First-principles data

Ag<sub>2</sub>As<sub>2</sub>S<sub>3</sub>Te<sub>2</sub>Se (Cm, no. 8) | PBEsol (remark: doubtful: the cell and its end members may not have kept one structure) | excess enthalpy over a mechanical mixture of Cm Ag<sub>2</sub>As<sub>2</sub>S<sub>3</sub>Te<sub>3</sub> and Cm Ag<sub>2</sub>As<sub>2</sub>S<sub>3</sub>Se<sub>3</sub> 6.144 meV per atom